Formula	Symmetry	Case	Functional	Remark	Result	measured
Ti2CuSb3	P-4m2	-	r2SCAN	the magnetic order is undecided	largest atomic moment 0.19 μB; magnetisation 0.05 T; size of the spin polarisation at Fermi level 14 %	-
scotlandite (PbSO3)	-	-	r²SCAN+rVV10	-	formation energy -1.45 eV/atom	PbSO3 (Pnma): formation enthalpy = -657 kJ/mol (298.15 K)
AlSb-on-Ge5Sn3 stack (Ge5Sn3 strain +0.3%, cation-first sequence)	-	-	PBEsol	-	size of the barrier's strain 2.28 %	-
PbAs2O6	#162	-	r2SCAN	-	formation energy -1.39 eV/atom	-
vacancy-ordered double perovskite Cs2HfCl6	-	-	r2SCAN	-	formation energy -2.34 eV/atom	-
ordered CuIn0.4Al0.6O2	#2	gap: HSE06, wavelength: 589, thickness: 500	r²SCAN with independent particles and HSE06's gap, at 589 nm	-	refractive index at 589 nm, if that lies below the direct gap 2.21; birefringence at 589 nm, if that lies below the direct gap 0.294	-
Li2Pt(11-20)	#191	-	r2SCAN	-	work function 3.08 eV	-
9 µm of 2H-Al3GaN4, doped to 2e15 cm⁻³	-	-	Quantum ESPRESSO (PBE)	-	breakdown voltage 3020 V; peak field at breakdown 3.55 MV/cm; log10 of the tunnelling current at breakdown -8.33 A/cm²; field at which electrons ionise 10⁴ times per cm 5.21 MV/cm; electrons' drift velocity at breakdown 1.02 10⁷ cm/s	-
PaOS	#129	-	PBE	-	volume 16.4 Å³/atom	-
Ru: the Ru(0001) surface with 1 Cu, 1 O and 1 H added, structure 0dc787	-	-	our DFT code (PBEsol)	-	energy from the start -0.60 eV	-
crystal of WSe2 with niobium doping of 10^20.7 per cm³, thermally annealed at 675 °C following 1100 °C growth at anion share 0.5 under hydrogen at 10^−4 bar	-	-	our DFT code (r²SCAN)	-	log10 of the holes per cm³ 20.70; acceptor level 0.0823 eV; log10 of the solubility per cm³ 21.08; supersaturation -0.265 eV	-
LuYTe3	#148	-	r²SCAN+rVV10	-	computed band gap 1.21 eV	-
Ba2PdH	Fd-3m	(100) surface	r2SCAN	-	surface energy 0.36 J/m2	-
La2MgNiO6	#148	element: O, temperature: 1200, vacancies: 2	PET-MAD corrected by r²SCAN+U, by classical dynamics	an upper limit	log10 of O's tracer diffusion coefficient (or its upper limit) at 1200 K with 2% of its sites empty, in dynamics under a potential corrected by DFT -8.31 cm²/s; log ionic conductivity of O (or its upper limit) at 1200 K with 2% of its sites empty -2.83 log₁₀ of S/cm	-
ordered Sr0.75Ca1.25HfO4	#5	-	r2SCAN	-	density 5.52 g/cm³; energy above competing phases 67 meV/atom; cohesive energy 6.56 eV/atom	-
Ga2In2As3P subjected to a strain of +1.4%	-	-	PBEsol	-	energy above the binaries 36.4 meV per atom	-